compound	system	functional	remark	result
short-circuited Rh/o-Hf0.5Zr0.5O2/Rh heterostructure (polar Pca2_1 phase, all layers (111)-oriented)	6 cation planes thick, ordered alloy, fcc Rh strained to fit the film, abrupt single-domain model, polarization counted from cubic fluorite, polarized from bottom to top, with one O vacancy just above cation plane 1 from the bottom (by its place in the cubic fluorite), on a site that is threefold in the bulk, one per 45 Å², neutral cell	PBEsol on r²SCAN+rVV10 geometries	not checked against measurements; the vacancy moved to another sort of site, and these values are for that one	ΔE_vac (ref. O2, 0 K, uncorrected) 2.84 eV
a shorted capacitor of wurtzite Al0.67Sc0.33N (0001) between Al(111) electrodes	8 cation planes thick, ordered alloy with zigzag chains of the rarer cation, fcc Al strained to fit the film, abrupt single-domain model, polarized from bottom to top, with one N vacancy in the layer of cation plane 2 from the bottom, one per 55 Å², neutral cell	RPBE on r²SCAN+rVV10 geometries	not checked against measurements; an electrode reconstructed	ΔE_vac (ref. N2, 0 K, uncorrected) 3.28 eV
a shorted capacitor of wurtzite Al0.67Sc0.33N (0001) between Pt(111) electrodes	8 cation planes thick, ordered alloy with zigzag chains of the rarer cation, fcc Pt strained to fit the film, abrupt single-domain model, polarized from bottom to top, with one N vacancy in the layer of cation plane 5 from the bottom, one per 55 Å², neutral cell	spin-polarized r²SCAN+rVV10 on geometries relaxed without spin	not checked against measurements	ΔE_vac (ref. N2, 0 K, uncorrected) 4.03 eV
wurtzite AlN(0001) thin-film capacitor with its top and bottom Al(111) electrodes shorted together	8 cation planes thick, fcc Al strained to fit the film, abrupt single-domain model, polarized from bottom to top, with one N vacancy in the outermost layer at the top interface, one per 58 Å², neutral cell	PBEsol with a finer k-mesh on r²SCAN+rVV10 geometries	not checked against measurements; an electrode reconstructed	ΔE_vac (ref. N2, 0 K, uncorrected) 3.88 eV